DFT results

F_Ti defect 1.0 Å beneath the Si-terminated (111) surface of C54-TiSi2, indexed with a < b < c, F off-site after relaxation by r2SCAN+rVV10 on rescaled rev-vdW-DF2 geometries (remark: the same calculation in rev-vdW-DF2 missed its lab check on pure metals; the clean surface is partly reconstructed) -> substitution energy ΔE_sub (F source: HF gas minus 0.5 H2, Ti sink: solid Ti) 1.40 eV, E_seg (vs. equivalent site 4.7 Å deep, negative when this site is preferred) -3.16 eV
alpha-quartz SiO2, hydrogen at an interstitial site neighboring an arsenic atom occupying a silicon lattice site, charge +1, spin 1/2, about C1 symmetry, nucleus: O with 1 H at 0.99 Å, 1 Si at 1.68 Å and 1 As at 2.20 Å, 2.2 Å from the atom with the most spin by r2SCAN on HSE06 geometries (remark: this charge is never the stable one; in a test radical the isotropic part was over 25% off the all-electron value) -> isotropic ¹⁷O HFCC -176 MHz, anisotropic part b of the ¹⁷O hyperfine interaction (A∥ = a_iso + 2b) -31.7 MHz
polar o-phase (Pca21) HfO2 (100) film with 4 layers of metal ions and vacuum on both sides, uncapped clean surfaces, c-axis polar by HSE06 on r2SCAN+rVV10 geometries (remark: not checked against measurements; the k-mesh can miss a band edge) -> electron affinity from the bulk CBM, averaged over both surfaces 2.54 eV
a-InGaZnO4 (low density, 5.53 g/cc), O atom (of a hydroxyl; neighbours Zn at 2.03 Å (which has 4 O), Zn at 2.05 Å (4 O), In at 2.47 Å (6 O); H at 0.968 Å; 0.97 Å from the defect) at interstitial H (charge +1; as a hydroxyl; nearest metals Zn at 2.5 Å, Zn at 2.5 Å, In at 2.8 Å, Zn at 3.4 Å and In at 3.5 Å) by LAK ΔSCF on r2SCAN geometries (remark: a learned potential made the glass; without the cell's charged background, about 0.2 eV higher per unit of positive charge) -> ΔE_B(O 1s) with respect to the pristine-film O average 1.81 eV
reaction OH* → H* + O* on N-terminated ε-TaN(10-11) by harmonic transition-state theory on r2SCAN+rVV10//rev-vdW-DF2 (remark: the same calculation in rev-vdW-DF2 missed its lab check on barriers) -> log10 k_fwd (s⁻¹) at 200 °C 6.2, log10 k_fwd (s⁻¹) at 300 °C 7.4, log10 k_fwd (s⁻¹) at 400 °C 8.2, log10 of the reverse rate constant in s⁻¹ at 300 °C, per site at unit coverages -3.2
orthorhombic Hf0.5Zr0.5O2(100) film on an amorphous SiO2 substrate, O atom (bonded to 2 Hf at 2.06 to 2.11 Å and 1 Zr at 2.14 Å; 2.7 Å from the defect's centre; 5.7 Å into the orthorhombic Hf0.5Zr0.5O2 from the interface) at an O vacancy (charge +1; spin moment 1 μB; 3.0 Å into the orthorhombic Hf0.5Zr0.5O2 from the interface) in a stack by PBEsol ΔSCF on HSE06 geometries (remark: atoms' shifts narrowly missed their lab check; one small model of the interface; the alloy is an ordered stand-in) -> contribution of initial-state effects to the oxygen 1s XPS shift compared with the same atom without the defect 0.29 eV, final-state component of the O 1s CLS vs. the same atom in the defect-free cell -0.12 eV
AlH2(CH2CHCH2) adsorbed on the Al/Rh termination of RhAl(110) by rev-vdW-DF2 (remark: this method missed its lab check on binding energies) -> harmonic free energy of adsorption at 10 Pa and 200 °C -1.99 eV, harmonic free energy of adsorption at 10 Pa and 300 °C -1.74 eV, harmonic free energy of adsorption at 10 Pa and 400 °C -1.49 eV
isolated neutral Rh–Os diatomic system, spin treatment: unrestricted, state: lowest found by scalar-relativistic r2SCAN -> expectation value of the S² operator with the atoms 0.4 Å apart 3.98, expectation value of the S² operator with the atoms 0.45 Å apart 3.76, expectation value of the S² operator with the atoms 0.5 Å apart 3.76, expectation value of the S² operator with the atoms 0.6 Å apart 8.75, expectation value of the S² operator with the atoms 0.7 Å apart 8.75, expectation value of the S² operator with the atoms 0.8 Å apart 4.00
SiH3F on the (111) surface of molybdenum by RPBE//rev-vdW-DF2 (remark: the same calculation in rev-vdW-DF2 missed its lab check; some starts fell apart, so it may be short-lived) -> adsorption energy E_ads (negative = bound) -0.92 eV, formation energy referenced to gas-phase HF, SiH4 and H2 -1.90 eV
gas-phase dissociative electron attachment e⁻ + aniline → Ph⁻ + NH2 by B2GP-PLYP-D3(BJ)//ωB97X-D3(BJ) (remark: not checked against measurements) -> thermodynamic threshold (T = 0 K) 3.35 eV
aqueous conversion of [Cd(C2H8N2)(H2O)4]²⁺ (octahedral, singlet, ligand bound by 2 amine N) to [Cd(C2H8N2)(H2O)2]²⁺ (tetrahedral, singlet, ligand bound by 2 amine N), balanced by liquid water; ligand, in any protonation state: ethylenediamine by r2SCAN-D4/SMD//B3LYP-D4 with no outer waters (remark: not checked against measurements) -> standard Gibbs free energy change at 25 °C 26.8 kJ/mol
CH3CH(CH3)NH2 adsorbed on Al/Ni-terminated NiAl(110) by RPBE//rev-vdW-DF2 (remark: the same calculation in rev-vdW-DF2 missed its lab check) -> adsorption energy E_ads (negative = bound) -0.41 eV, formation energy referenced to gas-phase CH4, NH3 and H2 2.15 eV
a shorted capacitor of polar (Pca21) ZrO2 (001) between IrAl(110) electrodes, 8 cation planes thick, CsCl-type IrAl strained to fit the film, abrupt single-domain model, polarization counted from cubic fluorite, at the interface that the polarization points toward by r2SCAN+rVV10 (remark: not checked against measurements) -> film–electrode spacing, measured from the outermost cations to the first electrode plane 2.55 Å, buckling of the first electrode layer 0.51 Å, σ_Bader (electrode half next to the interface) -0.88 e/nm², mean Bader charge on the outermost oxygen atoms of the film -1.34 e, maximum protrusion of film oxygen beyond the film's outermost cations 0.64 Å
*CH3CH(CH3)NC(CH3)O + *O → *CH3CH(CH2)NC(CH3)O + *OH on Co(0001) by r2SCAN+rVV10//rev-vdW-DF2 (remark: not checked against measurements) -> ΔE_rxn (species adsorbed separately) 0.12 eV
one Ti atom on free-standing pristine monolayer 1H-MoSe2 by r2SCAN+rVV10 (remark: not checked against measurements; assumes that the spin changes freely; a lower state that displaces an atom of the sheet isn't counted) -> barrier to cross the sheet from its most stable binding site 1.28 eV
initially clean NiSi(010) (Pnma setting, b the shortest axis) after adsorption of 10.6 F/nm², reaction 1/2 F2(g) → F(surface), 1.13 nm² slab cell by r2SCAN+rVV10 (remark: not checked against measurements; a rebuilt layer, which a real surface needn't reach; the starting surface has a lower form) -> average ΔE of reaction over the coverage range from zero to the present coverage -4.27 eV, coverage-averaged reaction energy, 7.1 nm⁻² → this coverage -3.81 eV
gas-phase DEA pathway from NSi2H6 to the fragment anion SiH3⁻ and its neutral counterpart SiH3N, parent molecule: disilylaminyl radical by B2GP-PLYP-D3(BJ)//ωB97X-D3(BJ) (remark: not checked against measurements) -> thermodynamic threshold (T = 0 K) 2.79 eV
H + RhCl3 → HCl + RhCl2 (abstraction, gas phase) by PW6B95-D3(BJ)//ωB97X-D3(BJ) (remark: the same calculation in ωB97M-V missed its lab check on transition metals' reaction enthalpies; a ground state's spin is unsure) -> reaction enthalpy ΔH_r (298 K) -231.1 kJ/mol
ordered Hf0.5Zr0.5O2 (P-1, No. 2), titanium at an interstitial site, ordered structure, atoms exchanged with the bulk elements by HSE06 hybrid DFT (remark: a lower state may be missing; a hybrid suits this metal reservoir poorly; not checked against measurements) -> formation energy E_f of the defect with charge 0 for a Fermi level at the top of the valence band 3.29 eV
cleavage of hydrogen from surface-bound CH2CCH, with CHCCH and H both staying adsorbed, on RuAl(100) terminated by aluminum by rev-vdW-DF2 (remark: this method missed its lab check) -> E_TS − E_IS, with the adsorbed reactant as initial state 1.48 eV
hcp Ru (P63/mmc), Al migration by the vacancy mechanism, path: the lowest for long-range travel, on Ru's site, paired with a vacancy of Ru by r2SCAN meta-GGA -> barrier height for migration 2.11 eV
gaseous Cu(NHMe), name: (methylamido)copper by r2SCAN-D4//ωB97X-D3(BJ) (remark: not checked against measurements) -> IE_v 7.51 eV, AIE 7.19 eV, vertical EA 0.83 eV, adiabatic electron affinity (AEA) 0.86 eV, vertical detachment energy of the anion 0.95 eV
the gas-phase dissociation In(OH2) → In + H2O by B2GP-PLYP-D3(BJ)//ωB97X-D3(BJ) (remark: not checked against measurements) -> bond cleavage energy at 0 K 0.13 eV
one V atom on a free-standing 1H-MoS2 monolayer with a top-bottom S vacancy pair at the closest possible separation, activated state for permeation through the membrane by r2SCAN+rVV10 -> deformation energy of the sheet 5.95 eV
gas-phase reaction AuMe3(NMe3) → AuMe3 + NMe3 by PBE0-D3(BJ) (remark: this method missed its lab check) -> enthalpy of bond dissociation at 298 K 111.9 kJ/mol, ΔS_rxn at 298 K and 1 bar 178 J/(mol K)
gaseous Rh(OMe), name: methoxorhodium by ωB97M-V//ωB97X-D3(BJ) (remark: not checked against measurements) -> IE_v 7.97 eV, IP_ad (cation rearranges during geometry optimization) 7.02 eV
diamond-cubic Ge, argon interstitial migration, path: the lowest for long-range travel, charge 0 by DFT (PBEsol) (remark: the same calculation in r2SCAN missed its lab check) -> activation volume for migration (positive when the barrier increases with pressure) 2.8 Å³, strain derivative of the migration barrier for biaxial strain in the (001) plane (tensile positive) -14 meV/%, lower limit over orientations of the slope of hopping barrier versus tensile strain, uniaxial loading along [110] -69 meV/%, (∂E_m/∂ε)_max over orientations, uniaxial stress along [110], tension positive 56 meV/%
Al(CH3CH(CH2)CH3)2Br* → Al(CH3CH(CH2)CH3)2* + Br* on the Al/Sc-terminated Al3Sc(111) surface by optB88-vdW//rev-vdW-DF2 (remark: this method puts whole depositions too far uphill) -> ΔE_rxn (species adsorbed separately) -0.14 eV
lone Mg atom on a substrate-free pristine 1H-NbS2 single layer by RPBE on rev-vdW-DF2 geometries (remark: not checked against measurements) -> ΔE‡ for passage through the sheet, relative to the landing site 3.81 eV
reaction TaI5* + Al* → TaI4* + AlI* on Al-terminated Al3Ta(110) by r2SCAN+rVV10//rev-vdW-DF2 (remark: the same calculation in rev-vdW-DF2 missed its lab check; close to its periodic image, so may depend on the cell's size) -> activation barrier from reactants adsorbed at infinite separation 0.11 eV
gas-phase dissociative ionization e⁻ + Mo(O)EtCl → MoOCl⁺ + C2H5 + 2 e⁻ by B2GP-PLYP-D3(BJ)//ωB97X-D3(BJ) (remark: not checked against measurements; a ground state's spin is unsure) -> thermodynamic threshold (T = 0 K) 10.94 eV
single Pb atom on defective monolayer h-BN (free-standing, 4-atom vacancy: one B and its three first neighbours) by HSE06+rVV10 on r2SCAN+rVV10 geometries (remark: the same calculation in r2SCAN+rVV10 missed its lab check; the path didn't fully converge) -> relative energy of the permeation transition state (reference: isolated atom) 1.90 eV, energy relative to an adatom on the pristine sheet at the transition state for passing through 2.41 eV